gaseous Y(NMe2)2(OH), name: bis(dimethylamido)(hydroxo)yttrium / ωB97X-D3(BJ) / Y-N distance (center to ligand): 2.155 Å / Y-O distance: 2.043 Å / N-Y-N angle: 121 degrees / smallest N-Y-O angle: 119 degrees / largest N-Y-O angle: 120 degrees